First-principles data

At the r²SCAN level, tetragonal NiCu5V2 in P-4m2, #115 (remark: doubtful: the cell and its end members may not have kept one structure) shows a mixing energy relative to VNi3 and VCu3 in the I4/mmm structure of 14.35 meV atom⁻¹.